Calculated properties

When SnPtSe4 (P2/m) is calculated with r2SCAN+D3(BJ), the ⟨dNN⟩ (Sn site, 6-fold coordination) is 2.695 Å.